DFT results

compound; symmetry; system; theory; calculated band gap [eV]
CdHgTe2; Pmc2_1, No. 26; -; PBEsol; 0.00
O4SiSn; Pmmm, No. 47; -; HSEsol; 3.53
CdHgSTe; R3m, No. 160; (11-20) surface, thickness t = 8.7 Å; PW91; 1.04
Mo2S6W; Cm, No. 8; two-dimensional (2D) nanosheet, 2 monolayers; HSE06@PBE; 1.80